Computed values

- tetragonal Ti₂VSi₂ in P4/mbm, No. 127: BEEF-vdW density of electronic states g(E) within roughly 0.2 eV on either side of the Fermi level 0.565 states/eV per atom
- tetragonal PdAu₃ in I4/mmm, No. 139: r2SCAN density of electronic states g(E) within roughly 0.2 eV on either side of the Fermi level 0.294 states/eV per atom, direction-averaged Drude plasma frequency 7.139 eV, free-carrier plasma energy in the ab plane 7.110 eV, c-axis unscreened plasma energy 7.196 eV, directionally averaged resistivity–mean free path product 10.40 10⁻¹⁶ Ω m², ab-plane ρ × λ 10.32 10⁻¹⁶ Ω m²
- rhombohedral InGa₃BBi₅ in R3m, No. 160, same cell size and shape as InGa₃BSb₅: HSE03 density of electronic states g(E) within roughly 0.2 eV on either side of the Fermi level 0.075 states/eV per atom
- rhombohedral BaLa₂Ru in R3m, No. 160: HSE06 density of electronic states g(E) within roughly 0.2 eV on either side of the Fermi level 0.614 states/eV per atom, ⟨v_F⟩ 3.022 10⁵ m/s
- orthorhombic Ga₅PN₃Sb in Imm2, No. 44: PBEsol density of electronic states g(E) within roughly 0.2 eV on either side of the Fermi level 0.203 states/eV per atom
- cubic TiGe in P2₁3, No. 198: HSE12 density of electronic states g(E) within roughly 0.2 eV on either side of the Fermi level 0.573 states/eV per atom
- rhombohedral Pb₄PtS₄Se in R3̄m, No. 166: rev-vdW-DF2 (remark: doubtful) density of electronic states g(E) within roughly 0.2 eV on either side of the Fermi level 0.335 states/eV per atom
- trigonal LaYGa₂Al₂ in P3̄m1, No. 164: rev-vdW-DF2 density of electronic states g(E) within roughly 0.2 eV on either side of the Fermi level 0.652 states/eV per atom
- cubic ZrMoZn₄ in F4̄3m, No. 216, (111)-plane biaxial strain: +1%, cell clamped out of plane: HSE06 density of electronic states g(E) within roughly 0.2 eV on either side of the Fermi level 0.344 states/eV per atom, energy relative to the unstrained structure 3.078 meV/atom, average in-plane stress (tensile positive) 3.136 GPa
- hexagonal Ti₂Ge in P6̄2m, No. 189: r2SCAN+SOC density of electronic states g(E) within roughly 0.2 eV on either side of the Fermi level 0.562 states/eV per atom
- tetragonal LaAgGa₂Al in I4̄m2, No. 119: LDA density of electronic states g(E) within roughly 0.2 eV on either side of the Fermi level 0.242 states/eV per atom
- tetragonal LaFeGa₅ in P4/mmm, No. 123: HSE06 (remark: not the ground state; doubtful) density of electronic states g(E) within roughly 0.2 eV on either side of the Fermi level 0.333 states/eV per atom, Voigt–Reuss–Hill shear modulus 57.27 GPa, isotropic Young's modulus in the Voigt–Reuss–Hill (VRH) scheme 140.9 GPa, elastic stiffness constant C11 169.2 GPa, elastic stiffness constant C12 36.06 GPa, elastic stiffness constant C13 53.51 GPa
- tetragonal TaV₂Mo₅ in I4/mmm, No. 139, same cell size and shape as TaNb₂Mo₅: HISS density of electronic states g(E) within roughly 0.2 eV on either side of the Fermi level 0.490 states/eV per atom
- trigonal Ti₂Nb₂VN₅ in P3m1, No. 156: LDA density of electronic states g(E) within roughly 0.2 eV on either side of the Fermi level 0.514 states/eV per atom
- orthorhombic MgPt₂Ni in Cmmm, No. 65, +4.5% [010]/[100] shear strain: r2SCAN+rVV10 density of electronic states g(E) within roughly 0.2 eV on either side of the Fermi level 0.622 states/eV per atom, ⟨v_F⟩ 4.633 10⁵ m/s, spin polarization near E_F -44.85 %, maximum local spin moment 0.844 Bohr magnetons, energy relative to the unstrained structure 10.10 meV/atom, shearing stress (τ) 5.103 GPa
- trigonal LaCaSi₄ in P3̄m1, No. 164, same cell size and shape as SrCaSi₄: HSE06 density of electronic states g(E) within roughly 0.2 eV on either side of the Fermi level 0.293 states/eV per atom
- tetragonal Hf₄PtCu in P4/mmm, No. 123: TPSS density of electronic states g(E) within roughly 0.2 eV on either side of the Fermi level 0.597 states/eV per atom
- tetragonal Hf₃NbCN₂ in I4mm, No. 107: AM05 density of electronic states g(E) within roughly 0.2 eV on either side of the Fermi level 0.362 states/eV per atom
- rhombohedral CaNiLiGa in R3m, No. 160: M11-L density of electronic states g(E) within roughly 0.2 eV on either side of the Fermi level 0.657 states/eV per atom
- cubic ScRhCu₄ in F4̄3m, No. 216: HISS density of electronic states g(E) within roughly 0.2 eV on either side of the Fermi level 0.466 states/eV per atom
- hexagonal ScPdP in P6̄2m, No. 189: vdW-DF2 density of electronic states g(E) within roughly 0.2 eV on either side of the Fermi level 0.178 states/eV per atom
- trigonal Zr₂SSeTe₂ in P3m1, No. 156, +1% strain along the [112̄0] axis, no transverse cell relaxation: rev-vdW-DF2 density of electronic states g(E) within roughly 0.2 eV on either side of the Fermi level 0.234 states/eV per atom, energy relative to the unstrained structure 0.667 meV/atom, uniaxial stress (+ tensile, − compressive) 0.885 GPa
- L1₂-ordered Pt₃Ag, uniaxial strain ε = +0.8% along [001]: WC (remark: doubtful) density of electronic states g(E) within roughly 0.2 eV on either side of the Fermi level 0.944 states/eV per atom
- HfZrN2 in P63/mmc: r2SCAN density of electronic states g(E) within roughly 0.2 eV on either side of the Fermi level 0.073 states/eV per atom
- trigonal Pb₂SiC in P3m1, No. 156: vdW-DF-cx density of electronic states g(E) within roughly 0.2 eV on either side of the Fermi level 0.445 states/eV per atom
- C54 titanium digermanide, biaxial ε_∥ = -0.5%, (001) plane: LDA density of electronic states g(E) within roughly 0.2 eV on either side of the Fermi level 0.348 states/eV per atom, energy relative to the unstrained structure 0.681 meV/atom, average in-plane stress (tensile positive) -1.293 GPa
- SrRh3Sn2 in P6mm: PBEsol (remark: doubtful) density of electronic states g(E) within roughly 0.2 eV on either side of the Fermi level 0.455 states/eV per atom
- Zr2PdNiZn2In2 in P-4m2: BEEF-vdW density of electronic states g(E) within roughly 0.2 eV on either side of the Fermi level 0.410 states/eV per atom
- MoCrN in P4/nmm: SCAN density of electronic states g(E) within roughly 0.2 eV on either side of the Fermi level 0.424 states/eV per atom
- rhombohedral Y₂SbSe in R3̄m, No. 166: r2SCAN density of electronic states g(E) within roughly 0.2 eV on either side of the Fermi level 0.367 states/eV per atom, ⟨v_F⟩ 6.714 10⁵ m/s, Voigt–Reuss–Hill shear modulus 43.75 GPa, isotropic Young's modulus in the Voigt–Reuss–Hill (VRH) scheme 108.9 GPa, elastic stiffness constant C11 125.1 GPa, elastic stiffness constant C12 35.78 GPa
- rhombohedral Sr₂PtZn in R3m, No. 160: r2SCAN+rVV10+SOC density of electronic states g(E) within roughly 0.2 eV on either side of the Fermi level 0.552 states/eV per atom, ⟨v_F⟩ 4.961 10⁵ m/s
- hexagonal YZrCu₂Ga₂ in P6̄m2, No. 187: r2SCAN+SOC density of electronic states g(E) within roughly 0.2 eV on either side of the Fermi level 0.765 states/eV per atom